Calculated properties

Calculations on ordered BeBr1.5I0.5 (space group P1) with HSE06+D3 yield a length of lattice vector a of 5.647 Å, a b lattice parameter of 5.904 Å, a unit-cell parameter c of 6.863 Å, a density ρ of 3.428 g/cm3, a mean distance to the closest neighbouring atom of 2.220 Å and an avg. distance from I to its 2 NNs of 2.408 Å.
With HLE16, we obtain for In2Se5 (space group I4/m) a calculated band gap of 1.85 eV.
Calculations on NbVAu2 (space group P4/mmm) with PBEsol yield a C13 of 186.0 GPa, a C33 of 269.8 GPa, a C44 of 119.4 GPa, an isotropic Poisson ratio (VRH) of 0.348, a polycrystalline longitudinal sound velocity of 4.536 km/s and a S-wave velocity of the polycrystalline material of 2.192 km/s.
Calculations on TaMo3CN (space group Cm) with r2SCAN yield a volume per atom of 12.5 Å³/atom.
Calculations on ZrNi4Ag (space group F-43m) with PBEsol yield an intrinsic resistivity at 300 K of 13.2 μΩ cm.
Calculations on GaAsS4 (space group I-4) (in the InAsS4 lattice) with DD-RSH-CAM yield a calculated band gap of 3.80 eV.
Calculations on ScCu4Ga (space group F-43m) with LDA yield a calculated band gap of 0.00 eV.
With r2SCAN+SOC, we obtain for CaRh2C2 (space group Fddd) a density of states N(E) averaged over approximately E_F ± 0.2 eV of 0.437 states/eV per atom.
Calculations on CuPbF6 (space group R-3) with PBEsol yield a formation energy per atom of -1.74 eV atom⁻¹.
Calculations on SrCaLi2HfSe5 (space group Cm) with r2SCAN yield a volume per atom of 23.6 Å³/atom.
With HSE12s, we obtain for In2Al3P4As (space group R3m) (in the In2Ga3P4As lattice) a calculated band gap of 1.28 eV.
Calculations on Au2CuAgIn8 (space group I4/mmm) with HSE06 yield a bulk modulus K of 62 GPa.